Simulation summary

Formula, Symmetry, System, Functional, Remark, Result
ErLiS2, "R-3m, no. 166", conduction-band electrons, DFT-HSE06, -, S at carrier concentration 1e+18 cm⁻³ and T = 900 K -653 uV/K; S at carrier concentration 1e+19 cm⁻³ and T = 900 K -455 uV/K; S at carrier concentration 1e+20 cm⁻³ and T = 900 K -261 uV/K; S at carrier concentration 1e+21 cm⁻³ and T = 900 K -100 uV/K
Nb3LiO8, "C2/c, no. 15", holes, HSE06 + spin-orbit coupling, -, S at carrier concentration 1e+18 cm⁻³ and T = 900 K 818 uV/K; S at carrier concentration 1e+19 cm⁻³ and T = 900 K 620 uV/K; S at carrier concentration 1e+20 cm⁻³ and T = 900 K 422 uV/K; S at carrier concentration 1e+21 cm⁻³ and T = 900 K 230 uV/K
Cd3MgTe4, "P-43m, no. 215", conduction-band electrons, r2SCAN + spin-orbit coupling, -, S at carrier concentration 1e+18 cm⁻³ and T = 900 K -380 uV/K; S at carrier concentration 1e+19 cm⁻³ and T = 900 K -195 uV/K; S at carrier concentration 1e+20 cm⁻³ and T = 900 K -76 uV/K
BiZnBa2As, "P21/m, no. 11", conduction-band electrons, HSE06 + spin-orbit coupling, -, S at carrier concentration 1e+18 cm⁻³ and T = 900 K 41 uV/K; S at carrier concentration 1e+19 cm⁻³ and T = 900 K -400 uV/K; S at carrier concentration 1e+20 cm⁻³ and T = 900 K -310 uV/K; S at carrier concentration 1e+21 cm⁻³ and T = 900 K -129 uV/K
Ag2MgGeO4, I-4, holes, HSE06 + spin-orbit coupling, -, S at carrier concentration 1e+18 cm⁻³ and T = 900 K 841 uV/K; S at carrier concentration 1e+19 cm⁻³ and T = 900 K 643 uV/K; S at carrier concentration 1e+20 cm⁻³ and T = 900 K 444 uV/K; S at carrier concentration 1e+21 cm⁻³ and T = 900 K 245 uV/K
BaC2S2O6F6, "C2/c, no. 15", holes, r2SCAN + spin-orbit coupling, "The holes are so heavy that they may hop rather than move in bands, which the calculation assumes", S at carrier concentration 1e+18 cm⁻³ and T = 900 K 824 uV/K; S at carrier concentration 1e+19 cm⁻³ and T = 900 K 626 uV/K; S at carrier concentration 1e+20 cm⁻³ and T = 900 K 427 uV/K; S at carrier concentration 1e+21 cm⁻³ and T = 900 K 226 uV/K
Ho2O2Se, P-3m1, electrons, DFT-HSE06, -, S at carrier concentration 1e+18 cm⁻³ and T = 900 K -655 uV/K; S at carrier concentration 1e+19 cm⁻³ and T = 900 K -457 uV/K; S at carrier concentration 1e+20 cm⁻³ and T = 900 K -264 uV/K; S at carrier concentration 1e+21 cm⁻³ and T = 900 K -102 uV/K
Sr3Lu4O9, R32, electrons, HSE06 + spin-orbit coupling, -, S at carrier concentration 1e+18 cm⁻³ and T = 900 K -536 uV/K; S at carrier concentration 1e+19 cm⁻³ and T = 900 K -339 uV/K; S at carrier concentration 1e+20 cm⁻³ and T = 900 K -156 uV/K; S at carrier concentration 1e+21 cm⁻³ and T = 900 K -18 uV/K